{"formula": "orthorhombic Pd₃Ge", "sg": "Pnma", "xc": "DFT (r2SCAN)", "average QTAIM atomic volume of Pd [Å3]": 16.1, "average QTAIM atomic volume of Ge [Å3]": 12.2}
{"formula": "orthorhombic Ga₉Ag₂Sr₃", "sg": "Immm", "xc": "DFT (r2SCAN)", "bare Drude plasma energy [eV]": 3.51, "lowest of the three principal unscreened plasma energies [eV]": 2.78, "energy of the lowest plasmon mode [eV]": 12.51, "quasi-static Q_LSPR (−ε_1/ε_2) at 633 nm": 0.15, "solar-weighted absorptance of an optically thick sample [%]": 38, "daylight transmission at 10 nm thickness [%]": 16}
{"formula": "triclinic C₁₅H₁₀BrFO₃S", "sg": "P1̄", "xc": "r2SCAN+rVV10 shifted to the HSE06 gap", "index of refraction at 589 nm approximately perpendicular to the bc-plane": 1.73, "refractive index at 589 nm in a direction 22° from the b axis": 1.83, "refractive index at 589 nm at 8° to the c axis": 2.06}
{"formula": "hexagonal aluminium monoselenide", "sg": "P6̄m2", "xc": "r2SCAN+rVV10", "V/N [Å3/atom]": 25.0}
{"formula": "Zr13Co2", "sg": "P-1", "xc": "DFT (r2SCAN)", "C11 [GPa]": 136, "C12 [GPa]": 80.0, "C13 [GPa]": 77.7, "C22 [GPa]": 134, "C23 [GPa]": 74.4, "C33 [GPa]": 129}
{"formula": "tetragonal Zn₂Pd₉Sc", "sg": "P4/mmm", "xc": "DFT (r2SCAN)", "bulk modulus B_0 [GPa]": 165}
{"formula": "tetragonal Pt₄La₂GeP₃", "sg": "P4̄m2", "xc": "DFT (r2SCAN)", "C_abs/V of a small sphere in water (400–700 nm) [μm²/μm³]": 15, "C_abs/V of a small sphere in water (700–1350 nm) [μm²/μm³]": 8.0}
{"formula": "monoclinic AgMgCa", "sg": "C2/m", "xc": "DFT (r2SCAN)", "mean Bader charge on calcium atoms [e]": 1.34, "mean Bader charge on magnesium atoms [e]": 0.74, "mean Bader charge on silver atoms [e]": -2.08}